First-principles data

Crystal, Space group, System, Method, Remark, Result
HZO, "Pc, monoclinic", "Ta(Hf), M_tot = 0 μ_B at q = +1, M_tot = 1 μ_B at q = 0", HSE, the host also self-traps holes; such energies were too low in their lab check, classical (Franck-Condon) emission energy for radiative hole capture at charge 0 3.73 eV; vertical photoionization energy for hole emission from charge state +1 5.50 eV
4H-silicon carbide, "P6_3mc, hexagonal", "(Mg(Si) + Ti(Si)) complex, Si_h–Si_k site pair, M(q = +1) = 3 μ_B, M(q = 0) = 2 μ_B", DD-r2SCAN, the spin is unsure; the pair isn't bound at some charges; such values missed their lab check, vertical emission energy for recombination of a conduction band electron with the defect in charge state +1 2.89 eV; vertical electron photoionization energy of the defect in charge state 0 3.50 eV; vertical photoionization energy for hole emission from charge state +1 0.62 eV
β-gallium(III) oxide, -, "O(i), overall spin moment 1 μB when the defect charge is -1, 0 μB when it is -2, metastable arrangement when it is -2", DD-r2SCAN, one charge is never the lowest (negative U); the host also self-traps holes; such values missed their lab check, classical (Franck-Condon) emission energy for radiative hole capture at charge -2 1.63 eV
monoclinic HfO2, P21/c, "Ca on Hf's site next to interstitial H, net spin 1 μB at charge -2 and 0 μB at charge -3, in a metastable form at charge -2", HISS, one charge is never the lowest (negative U); the pair isn't bound at some charges; such values missed their lab check, vertical emission energy for recombination of a conduction band electron with the defect in charge state -2 0.65 eV; vertical electron photoionization energy of the defect in charge state -3 4.87 eV